Simulation summary

Compound; Case; Theory; Remark; Al Bader charge [e]; Total ligand charge from Bader analysis [e]; Outward atomic displacement of Al [Å]; Shortest bond distance from the Al atom to the surface [Å]; Remaining back-bond count of the Al atom to the surface
fluorinated α-Al2O3(0001), with 15.3 F per nm²; top Al atom (originally bonded to 3 O and 3 F) carrying 1 OiPr (the surface has 1 F fewer), 1.37 nm² cell; r2SCAN+rVV10; -; 2.61; -0.81; 0.05; 1.77; 5
5-fold site of α-AlF3(01-12); top Al atom (originally bonded to 5 F) carrying 2 NMe2 (the surface has 2 F fewer), surface area of 1.92 nm² per cell; r2SCAN+rVV10; a state may be metastable; 2.59; -1.52; 2.23; 1.79; 2